Computed values

According to r2SCAN meta-GGA, Co₂MgNb [Fm3̄m] has a net magnetic moment μ of 0.26 μB per atom.
According to rev-vdW-DF2, 1T-VTe2 [P-3m1] has a density of states within about 0.4 eV of the Fermi energy of 0.857 states/eV per atom, a spin polarisation of the electronic states near the Fermi level of 21.69 % and a maximum local spin moment of 0.788 μ_B.
According to GGA-PBEsol, Co₂Fe₃Mn₃ [P2₁/m] (2 + 2 superlattice) has an enthalpy of formation of -0.06 eV per atom.
According to MACE-MPA-0 (machine-learned potential), AuCuInNi [P4₂/mmc] has a volume of 15.3 Å3/atom.
At the WC level, GeSi₂Sn [P4̄m2] (1 + 1 superlattice) shows a volume of 24.1 Å3/atom.
According to MACE-MPA-0 (machine-learned potential), Ba₄PdPtSr₆ [Pmmn] (2 + 2 superlattice) has an enthalpy of formation of -0.29 eV per atom.
At the DFT-LDA level, AuPdTa₅V [Pmm2] (1 + 1 superlattice) shows a density of states within about 0.4 eV of the Fermi energy of 1.158 states/eV per atom and a maximum local spin moment of 0.000 μ_B.
At the HSE06 hybrid DFT level, Zn2SnGeAs4 [I-4] (1 + 1 superlattice) (remark: doubtful: a label or description may not fit the structure that was computed) shows an enthalpy of formation of -0.25 eV per atom.
According to r2SCAN meta-GGA, Ag₄AuPt [P3̄m1] (3 + 3 superlattice) has a volume of 16.9 Å3/atom.
At the PET-OMat-S (machine-learned potential) level, Cd₂Hg₂Mg₂S₄SeTe [Cm] (1 + 1 superlattice) shows a Voigt–Reuss–Hill shear modulus of 15.22 GPa, a polycrystalline Young's modulus (Hill) of 41.20 GPa, an ω_max(Γ) of the simulation cell of 332.1 cm⁻¹, a Poisson's ratio (Voigt–Reuss–Hill average) of 0.353, a longitudinal acoustic velocity (polycrystalline average) of 3.641 km s⁻¹ and a transverse wave speed c_T in a polycrystalline solid of 1.734 km s⁻¹.
According to r2SCAN meta-GGA, a sheet of Ga₂SeTe (two layers, turned 180°, Se over Te) has a theoretical VBM–CBM gap of 1.34 eV.
At the GGA-PBEsol level, CoIr₂Mo [Ama2] shows a volume of 13.3 Å3/atom.
At the rev-vdW-DF2 level, F₂Ir₂SeTe [P3m1] (1 + 1 superlattice) shows an enthalpy of formation of -0.65 eV per atom.
According to GGA-PBEsol, Cu₂Ni₂RhTi [P4̄m2] (2 + 2 superlattice) has a Voigt–Reuss–Hill shear modulus of 96.57 GPa, a polycrystalline Young's modulus (Hill) of 251.3 GPa, a Poisson's ratio (Voigt–Reuss–Hill average) of 0.301, a longitudinal acoustic velocity (polycrystalline average) of 6.097 km s⁻¹, a transverse wave speed c_T in a polycrystalline solid of 3.251 km s⁻¹ and a Θ_D (elastic) of 472.7 K.
At the r2SCAN meta-GGA level, CoFeMn₂ [C2/m] (2 + 2 superlattice) shows a density of states within about 0.4 eV of the Fermi energy of 1.254 states/eV per atom.
At the GGA-PBEsol level, Bi₄MgPb₂Zn [P4/mmm] (2 + 2 superlattice) shows an enthalpy of formation of 0.05 eV per atom.
At the PET-OMat-S+D3(BJ) (machine-learned potential) level, RbCsKCu3P2 [R3m] (1 + 1 superlattice) shows a volume of 24.9 Å3/atom.
According to HSE06 hybrid DFT, GaNiPdSiSr [Pma2] (2 + 2 superlattice) has an enthalpy of formation of -0.64 eV per atom.
At the r2SCAN meta-GGA level, PdCuTe2Se2 [P2] (2 + 2 superlattice) shows an enthalpy of formation of -0.16 eV per atom.
At the WC level, Co₂GeIr₂Si [P4mm] (1 + 1 superlattice) shows a theoretical VBM–CBM gap of 0.00 eV.
At the HSE06 hybrid DFT level, Cu₂Pd₃ [R3̄m] shows an enthalpy of formation of -0.08 eV per atom.
At the HSE06 hybrid DFT level, Ag₂AsCaPSr [P3̄m1] (2 + 2 superlattice) shows an enthalpy of formation of -0.84 eV per atom.
At the GGA-PBEsol level, AlRh₄TiZn₂ [P4/mmm] shows an enthalpy of formation of -0.80 eV per atom.
According to PET-OMat-S (machine-learned potential), CCrMoN [P3̄m1] has an enthalpy of formation of -0.30 eV per atom.